A Hf atom (bonded to 4 O, and to 2 O of the surface) of intact adsorbed Hf(OiPr)4 on HfO2(-111) (monoclinic, hydroxylated, 2.3 terminal OH nm⁻² + 2.3 bridging OH nm⁻²) (coverage 0.57 per nm²) was studied in PBEsol ΔSCF on r2SCAN+rVV10 geometries (remark: its lab check passed, but had no case like this; its calibration, in a metal, may not carry over; less sure for a transition metal in a compound), where its core-level Hf 4f7/2 binding energy (from the vacuum level of the adsorbate-free surface, calibrated to one measured line) equals 20.74 eV.